First-principles data

Formula, Symmetry, System, Theory, Result
FeSb2, Pnnm, -, PET-OMat-S (machine-learned potential), lowest optical phonon frequency at Γ (imaginary shown as negative) 89.22 cm-1
Al4PAs2Sb, "P3m1, No. 156", -, MACE-MPA-0+D3(BJ) (machine-learned potential), lowest optical phonon frequency at Γ (imaginary shown as negative) 52.92 cm-1
zirconium(IV) selenide, -, ultrathin sheet, PBEsol, lowest optical phonon frequency at Γ (imaginary shown as negative) 110.2 cm-1
HgZnSSe, R3m, +2% biaxial strain in the (0001) plane, CHGNet 0.3.0 (machine-learned potential), lowest optical phonon frequency at Γ (imaginary shown as negative) 21.73 cm-1
boron nitride, "Fmm2, No. 42", -2.4% biaxial strain in the (010) plane, GFN1-xTB (tight binding), lowest optical phonon frequency at Γ (imaginary shown as negative) 598.7 cm-1
MoCrN2, "P4/mmm, No. 123", -, SevenNet-l3i5 (machine-learned potential), lowest optical phonon frequency at Γ (imaginary shown as negative) -317.7 cm-1
Ta2MoTiSi4, Pmm2, -, PET-OMAD-S (machine-learned potential), lowest optical phonon frequency at Γ (imaginary shown as negative) 82.47 cm-1
GeSi5, Imm2, +3% uniaxial strain along [001], PBEsol, lowest optical phonon frequency at Γ (imaginary shown as negative) 113.2 cm-1
cubic titanium dihydride, -, +2.4% uniaxial strain along [111], PET-MAD-S 1.6 (machine-learned potential), lowest optical phonon frequency at Γ (imaginary shown as negative) 1076 cm-1
KH2PO3S, "Cm, No. 8", -0.5% biaxial strain in the (010) plane, PBEsol, lowest optical phonon frequency at Γ (imaginary shown as negative) 84.96 cm-1; ⟨ε_∞⟩ 2.810; n_∞ (orientational average) 1.676
GaScO3, "I4/mcm, No. 140", -, SevenNet-l3i5 (machine-learned potential), lowest optical phonon frequency at Γ (imaginary shown as negative) -312.7 cm-1
BiSnCu2, "P-6m2, No. 187", -, MACE-MPA-0 (machine-learned potential), lowest optical phonon frequency at Γ (imaginary shown as negative) 72.35 cm-1